Calculated properties

Q: What does PET-OMAD-S (machine-learned potential) give for CdS2Sn (space group P4/mmm, #123) (ε_[100] = +2%, uniaxial)?
A: The E_strained − E_unstrained is 1.558 meV atom⁻¹ and the uniaxial tensile stress (negative in compression) is 1.163 GPa.

Task: estimate the PBE result for NbO5Sb (space group Cc, #9).
Answer: unit-cell edge length a 13.08 Å, b-axis length 4.882 Å, cell parameter along the c axis 5.509 Å, ρ_calc 5.710 g cm⁻³, nearest-neighbor distance averaged over all atoms 1.924 Å and conventional unit cell angle β 103.0 deg

Task: estimate the PBE result for ordered W0.25Mo0.75N (space group P3m1, #156) (ordered P3m1 structure with 12% unlike-atom pairs) (remark: doubtful: it includes the strain energy of another functional's geometry).
Answer: relative energy E_rel (reference: P-6m2 ordering) -25.33 meV atom⁻¹

Q: What does PET-OMat-S+D3(BJ) (machine-learned potential) give for HfTiI8 (space group P2) (-0.5% uniaxial strain along [010])?
A: The V/N is 38.1 A^3/atom.

Task: estimate the PBEsol result for RbLaSn2O6 (space group P4/mmm) (+1.5% biaxial strain in the (100) plane) (remark: doubtful).
Answer: m_h* (harmonic average over directions) 2.563 mₑ

Task: estimate the PBEsol result for Bi2SbTe3 (space group P-3m1) (remark: doubtful).
Answer: average DOS within approximately ±0.2 eV of the Fermi level 0.562 states/eV per atom

Q: What does PBEsol give for GeSSe (space group Pc, #7)?
A: The ρ_calc is 4.038 g cm⁻³, the nearest-neighbor distance averaged over all atoms is 2.280 Å, the unit-cell edge length a is 6.158 Å, the b-axis length is 8.068 Å, the cell parameter along the c axis is 6.140 Å and the conventional unit cell angle β is 98.00 deg.
Experiment gives GeSSe (α) a density of 4 g/cm³.

Task: estimate the PBEsol result for NaSbTe2 (space group R-3m, #166).
Answer: formation energy from the elements -0.44 eV/atom